Calculated properties

DFT (r2SCAN) run on Hf2Ir5Ga (Pbam) finished: electrons per atom (filled shells, Hf 5d) = 3.0, band centre from the Fermi level (filled shells, Hf 5d) = -3.69 eV, electrons per atom (filled shells, Ir 5d) = 7.9, band centre from the Fermi level (filled shells, Ir 5d) = -3.18 eV, electrons per atom (filled shells, Ga 4s) = 1.1, band centre from the Fermi level (filled shells, Ga 4s) = -7.78 eV
DFT (r2SCAN) run on Ca2MnIr2 (C2/c) finished: resistivity times mean free path along worst axis = 121 ×10⁻¹⁶ Ω m², spin polarisation of current = 13 %
DFT (r2SCAN) run on YPdCu (Cmcm) finished: resistivity times mean free path along worst axis = 22.8 ×10⁻¹⁶ Ω m²
DFT (r2SCAN) run on Nb6O13 (C2/m) finished: formation energy = -2.80 eV per atom
DFT (r2SCAN) run on Sr2PdPt3Ga4 (P-4m2) finished: bulk modulus = 103 GPa
DFT (r2SCAN) run on Ce4ThO10 (I4/m) finished: hole mass (in the ab plane) = 1.9 m_e, hole mass (along c) = 1.4 m_e
DFT (r2SCAN) run on Ca2AmSbO6 (Pc) finished: sizes of spin moments (with spin-orbit coupling, Am) = 5.20 μB, net spin moment (with spin-orbit coupling) = 5.83 μB per formula unit
DFT (r2SCAN) run on Y3AuZn8 (R3m) finished: plasma frequency = 3.20 eV, rms Fermi velocity = 3.96 ×10⁵ m/s, resistivity times mean free path = 20.3 ×10⁻¹⁶ Ω m², lowest plasma frequency = 2.89 eV, highest plasma frequency = 3.35 eV, resistivity times mean free path along best axis = 18.2 ×10⁻¹⁶ Ω m²
DFT (r2SCAN) run on NiAsSe (Pca2_1) finished: quadrupole coupling size (As) = 138 MHz, highest NQR line (As) = 69.2 MHz, field gradient Vzz (Se) = 12.2 ×10²¹ V/m², field gradient's asymmetry (Se) = 0.21
r2SCAN+U shifted to the HSE06 gap run on AcNiRhO6 (P312) finished: calculated onset above band gap = 0.11 eV, onset of direct absorption at 10 per μm = 1.80 eV, direct absorption at 589 nm = 0.33 per μm, efficiency of an ideal solar cell 0.5 μm thick by direct absorption = 23.4 %
DFT (r2SCAN) run on NbMnSi (Pnma) finished: field gradient Vzz (Nb) = -2.11 ×10²¹ V/m², field gradient's asymmetry (Nb) = 0.68, quadrupole coupling size (Nb) = 16.4 MHz, highest NQR line (Nb) = 2.62 MHz, field gradient Vzz (Mn) = -1.24 ×10²¹ V/m², field gradient's asymmetry (Mn) = 0.72
r2SCAN+U+rVV10 run on SrCa2MnCl8 (P2/m) finished: electron density of states mass = 2.3 m_e, effective density of conduction states at 300 K = 8.5e+19 per cm³, distance to the next conduction band of its spin = 0.04 eV, distance to the conduction bottom of the other spin = 0.12 eV, hole mass = 5.5 m_e, hole density of states mass = 6.5 m_e
DFT (r2SCAN) run on 6H-PuAl3 finished: nearest neighbours (Al–Al) = 2.79 Å, nearest neighbours (Pu–Al) = 3.00 Å
r2SCAN+rVV10 run on AgMg3Cl8 (C2/m) finished: electron mass within layers = 12 m_e, electron density of states mass = 13 m_e, effective density of conduction states at 300 K = 1.2e+21 per cm³, distance to the next conduction band of its spin = 4.54 eV, hole mass = 2.1 m_e, hole mass within layers = 1.8 m_e
DFT (r2SCAN) run on Sc4CoRh (C2/c) (remark: elastically unstable) finished: density = 4.82 g/cm³
r2SCAN+rVV10 run on GeH2At2 (C2/m) finished: electron effective mass = 0.25 electron masses
DFT (r2SCAN) run on SrCd(SO4)2 (P-3) finished: electrons per atom (filled shells, Cd 4d) = 10, band centre from the valence band top (filled shells, Cd 4d) = -5.79 eV, electrons per atom (filled shells, S 3p) = 1.2, band centre from the valence band top (filled shells, S 3p) = -5.89 eV, electrons per atom (filled shells, O 2p) = 5.0, band centre from the valence band top (filled shells, O 2p) = -2.69 eV
DFT (r2SCAN) run on BaY2F8 (I-42m) finished: electron density of states mass = 0.56 m_e, effective density of conduction states at 300 K = 1.1e+19 per cm³, distance to the next conduction band = 1.05 eV, hole density of states mass = 36 m_e, effective density of valence states at 300 K = 5.5e+21 per cm³, distance to the next valence band = 0.00 eV
DFT (r2SCAN) run on Ti4MnRh5 (P4/mmm) finished: wavelength (dip in reflectance) = 580 nm, reflectance (dip in reflectance) = 46 %
DFT (r2SCAN) run on Sr3YTi2O9 (P-3m1) finished: formation energy = -3.26 eV per atom
r2SCAN+rVV10 run on K2Li2PuSe4 (C2/m) finished: electrons per atom (filled shells, K 3p) = 6.0, band centre from the valence band top (filled shells, K 3p) = -13.34 eV, electrons per atom (filled shells, Pu 6d) = 2.4, electrons per atom (filled shells, Pu 5f) = 5.1, band centre from the valence band top (filled shells, Pu 5f) = -1.26 eV, electrons per atom (filled shells, Se 4p) = 4.9
hybrid DFT (HSE06) run on RbZnP (P-6m2) finished: calculated least direct gap = 1.54 eV, calculated band gap with spin-orbit coupling = 1.45 eV
r2SCAN+rVV10 run on Pd(BF4)2 (C2/m) finished: energy above hull = 7 meV/atom, cohesive energy = 4.77 eV/atom, density = 3.67 g/cm³
DFT (r2SCAN) run on YMn2CP (Cmcm) finished: field gradient Vzz (Y) = 8.82 ×10²¹ V/m², field gradient's asymmetry (Y) = 0.16, field gradient Vzz (Mn) = -4.16 ×10²¹ V/m², field gradient's asymmetry (Mn) = 0.83, quadrupole coupling size (Mn) = 33.2 MHz, highest NQR line (Mn) = 9.04 MHz